{"formula": "Pb2RbIO6", "sg": "P21/c", "xc": "r²SCAN shifted to the HSE06 gap", "refractive index approximately perpendicular to (001) at a wavelength of 589 nm": 2.08, "refractive index for 589 nm light polarised parallel to the b-axis": 2.09, "index of refraction at 589 nm along a principal axis tilted 4° from a": 2.13}
{"formula": "MoInO4", "sg": "P-3m1", "xc": "r²SCAN+U shifted to the HSE06 gap", "n(E ⊥ c) at 589 nm": 2.03, "c-axis refractive index at 589 nm": 2.04}
{"formula": "PaNa3Ge2Se6", "sg": "C2/m", "xc": "r²SCAN+rVV10 shifted to the HSE06 gap", "refractive index along c* at a wavelength of 589 nm": 2.74, "refractive index na at 589 nm": 3.36, "refractive index for 589 nm light polarised parallel to the b-axis": 3.36}
{"formula": "C4H4Br2O2", "sg": "Pbca", "xc": "r²SCAN+rVV10 shifted to the HSE06 gap", "refractive index na at 589 nm": 1.83, "refractive index for 589 nm light polarised parallel to the b-axis": 1.77, "c-axis refractive index at 589 nm": 1.67}
{"formula": "PuLi2Se3", "sg": "C2/m", "xc": "r²SCAN shifted to the HSE06 gap", "index of refraction at 589 nm along a principal axis tilted 12° from a": 2.84, "refractive index at 589 nm at 32° to the c axis": 2.90, "refractive index for 589 nm light polarised parallel to the b-axis": 3.09}
{"formula": "Tl2SrTe2", "sg": "R-3m", "xc": "r²SCAN shifted to the HSE06 gap with spin–orbit coupling", "n(E ⊥ c) at 589 nm": 3.89, "c-axis refractive index at 589 nm": 3.64}
{"formula": "Fe2LiNaCl8", "sg": "I-4m2", "xc": "r²SCAN+U+rVV10 shifted to the HSE06 gap", "n(E ⊥ c) at 589 nm": 1.83, "c-axis refractive index at 589 nm": 1.91}
{"formula": "K2C6O4Br2·2H2O", "sg": "P21/c", "xc": "r²SCAN+rVV10 shifted to the HSE06 gap", "index of refraction at 589 nm along a principal axis tilted 26° from a": 1.78, "refractive index for 589 nm light polarised parallel to the b-axis": 1.92, "refractive index at 589 nm at 16° to the c axis": 2.38}
{"formula": "boron oxyfluoride", "sg": "Cm", "xc": "r²SCAN+rVV10 shifted to the HSE06 gap", "index of refraction at 589 nm along a principal axis tilted 42° from a": 1.38, "refractive index at 589 nm at 47° to the c axis": 1.48, "refractive index for 589 nm light polarised parallel to the b-axis": 1.54}
{"formula": "KHfO5As", "sg": "C2/c", "xc": "r²SCAN shifted to the HSE06 gap", "refractive index at 589 nm nearly normal to the bc plane": 1.75, "refractive index for 589 nm light polarised parallel to the b-axis": 1.78, "refractive index at 589 nm at 3° to the c axis": 1.87}
{"formula": "C6H10ClNO", "sg": "C2/c", "xc": "r²SCAN+rVV10 shifted to the HSE06 gap", "refractive index at 589 nm at 15° to the c axis": 1.60, "refractive index for 589 nm light polarised parallel to the b-axis": 1.63, "index of refraction at 589 nm along a principal axis tilted 27° from a": 1.69}
{"formula": "Pa2MgK2Se6", "sg": "C2/m", "xc": "r²SCAN+rVV10 shifted to the HSE06 gap", "refractive index along c* at a wavelength of 589 nm": 2.15, "refractive index for 589 nm light polarised parallel to the b-axis": 2.40, "refractive index na at 589 nm": 2.42}
{"formula": "C12H28Cs2MgN12O22", "sg": "P-1", "xc": "r²SCAN+rVV10 shifted to the HSE06 gap", "index of refraction at 589 nm along a principal axis tilted 15° from a": 1.46, "n(589 nm, E nearly ⊥ ac)": 1.72, "c-axis refractive index at 589 nm": 1.75}
{"formula": "C16H13F6N5O", "sg": "P1", "xc": "r²SCAN+rVV10 shifted to the HSE06 gap", "index of refraction at 589 nm along a principal axis tilted 26° from a": 1.60, "refractive index at 589 nm in a direction 22° from the b axis": 1.68, "refractive index at 589 nm at 38° to the c axis": 1.78}
{"formula": "V2PaInO8", "sg": "I-4", "xc": "r²SCAN shifted to the HSE06 gap", "n(E ⊥ c) at 589 nm": 2.69, "c-axis refractive index at 589 nm": 2.62}
{"formula": "CrPaF6", "sg": "I4/mmm", "xc": "r²SCAN+U shifted to the HSE06 gap", "n(E ⊥ c) at 589 nm": 1.51, "c-axis refractive index at 589 nm": 1.43}